Calculated properties

At the r2SCAN meta-GGA level, Ba2PoO5 (C2/c) shows a hole effective mass at 3 degrees from the crystallographic c direction of 2.6 m0, a hole eff. mass (3° from bc-plane normal) of 7.1 m0 and a hole effective mass along the b axis of 7.3 m0.

At the r2SCAN meta-GGA level, KBiNO3Cl3 (P2_1/c) shows a hydrostatic pressure coefficient of the energy gap of -56.5 meV/GPa, a calculated band gap volume deformation potential of 1.10 eV, a calculated dE_g^dir/d ln V of 1.07 eV and a B of 19.4 GPa.

According to r2SCAN meta-GGA, TaYLa2O7 (Cmcm) has a hydrostatic pressure coefficient of the energy gap of -14.7 meV/GPa, a calculated band gap volume deformation potential of 2.16 eV and a B of 146 GPa.

At the r2SCAN meta-GGA level, AlIrPa (P-62m) shows a bare plasma frequency ω_pl of 2.27 eV, a root mean square (RMS) electron velocity on the Fermi surface of 2.91 ×10⁵ m/s, a product of resistivity and mean free path of 32.0 ×10⁻¹⁶ Ω m², a smallest principal plasma frequency of 1.88 eV, a max. plasma freq. of 2.90 eV and a ρλ along the most favorable axis of 19.1 ×10⁻¹⁶ Ω m².

According to r2SCAN meta-GGA, PtPd4Sr2Sb3 (P-4m2) has a minimum Pd–Sb interatomic distance of 2.59 Å, a minimum Pd–Pt interatomic distance of 2.69 Å and a minimum Sr–Pd interatomic distance of 3.39 Å.

At the r2SCAN+rVV10 level, sodium dipotassium citrate (P-1) shows an avg. Bader vol. (K) of 19.6 Å^3, an avg. Bader vol. (Na) of 8.1 Å^3, an avg. Bader vol. (H) of 5.1 Å^3, an avg. Bader vol. (C) of 6.0 Å^3 and an avg. Bader vol. (O) of 16.6 Å^3.

At the r2SCAN+rVV10 level, Cs2HgZn2Br6 (P-1) shows a magnitude of C_Q(Zn) of 15.2 MHz and a max. NQR freq. (Zn) of 4.15 MHz.

At the r2SCAN+U+rVV10 level, VHgCsBr6 (C2) shows an electron effective mass for density of states calculations of 7.1 m0, a 300 K effective density of conduction-band states N_C of 4.8e+20 per cm³, a ΔE to next CB (same spin) of 1.10 eV, a m_h of 16 m0, a DOS effective mass m*_DOS (holes) of 9.9 m0 and a hole effective density of states (Nv) at 300 K of 7.9e+20 per cm³.

According to r2SCAN meta-GGA, Sc6PdS4 (Cmcm) has an avg. Bader vol. (Pd) of 35.3 Å^3, an avg. Bader vol. (Sc) of 12.2 Å^3 and an avg. Bader vol. (S) of 24.4 Å^3.

At the r2SCAN meta-GGA level, Sr2ScS3 (P-3m1) shows a heat of formation of -2.26 eV per atom.

At the r2SCAN+U level, RuCoCaO6 (P312) shows a B_0 of 114 GPa.

According to r2SCAN+U, CdUF6 (Fm-3m) has an electron band mass of 5.20 m0.